First-principles data

Compound  Symmetry  System  Method  Remark  Result
Rb2HgTeSe  P2_1/m  -  r2SCAN+rVV10  -  principal component of the electric field gradient at the mercury site 55.0 ×10²¹ V/m²; mercury electric field gradient (EFG) asymmetry parameter 0.45; magnitude of the Hg quadrupole coupling constant 514 MHz; highest Hg NQR frequency 266 MHz
InSb(111)A covered by Al4C3(0001)  -  -  r2SCAN+rVV10  -  interface dipole barrier -0.50 eV
Sr8Ag2Ge  Cm  -  r²SCAN  -  bulk resistivity times mean free path along the axis where the product is largest 228 ×10⁻¹⁶ Ω m²
MnPtCr2O8  Cmmm  -  r²SCAN  -  spin-wave exchange stiffness D 1250 meV Å²; A_exch 4.3 pJ/m
ZrNiIr  P63/mmc  -  r²SCAN  -  principal component of the electric field gradient at the iridium site -23.1 ×10²¹ V/m²; iridium electric field gradient (EFG) asymmetry parameter 0.00; magnitude of the Ir quadrupole coupling constant 457 MHz; highest Ir NQR frequency 228 MHz
SiTe2(10-10) on top of ZnSe(110)  -  -  r2SCAN+rVV10 with HSE06 band edges  this method failed a lab check: a barrier's change between two metals on one substrate  barrier height Φ_Bn 0.62 eV; barrier height Φ_Bp 1.72 eV
BaScPt2Zn  I-4m2  -  r²SCAN  -  principal component of the electric field gradient at the platinum site 24.7 ×10²¹ V/m²; platinum electric field gradient (EFG) asymmetry parameter 0.86
Y3Ge5 on F-terminated diamond(001)  -  -  r2SCAN with HSE06 band edges  this method failed its lab check  barrier height Φ_Bn 0.40 eV; barrier height Φ_Bp 4.89 eV
VB2(10-12) covered by TaP(001)  -  -  r2SCAN+rVV10  the work of separation and contact potential missed their lab checks  work of separation per unit area 2.85 J m⁻²
Zr6CrSb2  P-62m  -  r2SCAN + spin-orbit coupling  -  orbital magnetic moment of chromium with spins along c -0.027 μ_B
LaSb5O12(10-14) covered by Ti3InN(110)  -  -  r2SCAN+rVV10  this method failed a lab check: work of separation  work of separation per unit area 4.55 J m⁻²
ZrI2  Pmn21  -  HSE06 + spin-orbit coupling  -  S_a (undoped, 300 K) -687 μV/K; Seebeck coefficient S_b of the undoped material at room temperature 549 μV/K
LaSn  Cmcm  -  r²SCAN  -  bulk resistivity times mean free path along the axis where the product is largest 41.0 ×10⁻¹⁶ Ω m²
FePd14Pt  Amm2  -  r²SCAN  -  principal component of the electric field gradient at the platinum site 2.96 ×10²¹ V/m²; platinum electric field gradient (EFG) asymmetry parameter 0.20
LaHO  P4/nmm  holes  r2SCAN + spin-orbit coupling  -  thermoelectric power (TEP) at 900 K with doping of 1e+21 per cubic centimetre 109 μV/K
Sc2Mg3Fe2  Cmmm  -  r2SCAN + spin-orbit coupling  -  orbital magnetic moment of iron with spins along c 0.048 μ_B; orbital moment μ_L of Sc for spins parallel to the a axis -0.006 μ_B; orbital moment μ_L of Fe for spins parallel to the a axis 0.047 μ_B
Ni6IrZn5  Immm  193Ir Mössbauer spectrum  r²SCAN  -  Ir Mössbauer ΔE_Q -0.84 mm/s; principal component of the electric field gradient at the iridium site -5.00 ×10²¹ V/m²; iridium electric field gradient (EFG) asymmetry parameter 0.72
CrFeIr2  Pmmm  -  r²SCAN  -  iron electric field gradient (EFG) asymmetry parameter 0.08
HfO2(001) (Pbca)/Bi12SiO20(100) junction  -  -  r2SCAN+rVV10 with HSE06 band edges  this method missed its lab check  ΔE_c (HfO2 relative to Bi12SiO20) 1.53 eV
CuMnGaSe3  Cm  -  r²SCAN  -  r.m.s. amplitude of vibration of copper parallel to the a axis at 298 K 0.144 Å; b-axis RMS displacement of Cu at 298 K 0.133 Å; 298 K rms displacement ⟨u_c²⟩^(1/2) of copper atoms 0.142 Å; r.m.s. amplitude of vibration of manganese parallel to the a axis at 298 K 0.118 Å; b-axis RMS displacement of Mn at 298 K 0.131 Å; 298 K rms displacement ⟨u_c²⟩^(1/2) of manganese atoms 0.118 Å
Cs2IrBrCl5  I4mm  -  r2SCAN+rVV10  -  principal component of the electric field gradient at the cesium site 1.66 ×10²¹ V/m²; cesium electric field gradient (EFG) asymmetry parameter 0.68; magnitude of the Cs quadrupole coupling constant 0.137 MHz; highest Cs NQR frequency 0.028 MHz; principal component of the electric field gradient at the iridium site 34.5 ×10²¹ V/m²; iridium electric field gradient (EFG) asymmetry parameter 0.40
VRh4Ge2  R-3m  -  r²SCAN  -  magnitude of the Ge quadrupole coupling constant 3.58 MHz; highest Ge NQR frequency 0.596 MHz
HgGe4I8  C2/m  -  r2SCAN+rVV10  -  principal component of the electric field gradient at the mercury site -3.56 ×10²¹ V/m²; mercury electric field gradient (EFG) asymmetry parameter 0.19; magnitude of the Hg quadrupole coupling constant 33.3 MHz; highest Hg NQR frequency 16.7 MHz
Lu2WO6  P2_12_12_1  native tungsten interstitial (W_i), in the growth that favours it most  r2SCAN with HSE06 band edges  further charges may be stable; From another starting structure this defect rearranged the whole cell, so a lower form exists, its energies are upper limits, and its levels may be wrong  formation energy at the VBM for charge state +6 -14.43 eV; formation energy at the VBM for charge state +5 -12.06 eV; formation energy at the VBM for charge state +4 -9.10 eV; formation energy at the VBM for charge state +3 -5.81 eV; formation energy at the VBM for charge state +2 -3.25 eV; formation energy at the VBM for charge state +1 0.23 eV